At the r2SCAN+rVV10 level, Ru (10-11) deposited on HfSiO4 (110) (remark: this method failed a lab check: work of separation) shows a work of separation of 1.43 J m⁻².
According to r2SCAN+rVV10, P2/c ScNbO4(110) on F-43m CdS(110) has a work of separation of 0.475 J m⁻², a shortest interatomic distance across the interface of 2.25 Å and an interface dipole barrier of -0.287 eV.
According to r2SCAN+rVV10, Nd2O2Se (0001) deposited on MoSe2 (0001) has a work of separation of 0.363 J m⁻², a shortest interatomic distance across the interface of 3.12 Å and an interface dipole barrier of -0.0188 eV.
According to r2SCAN+rVV10, KCl (100) deposited on MgB4 (101) has a work of separation of 0.804 J m⁻², a shortest interatomic distance across the interface of 2.42 Å and an interface dipole barrier of -0.643 eV.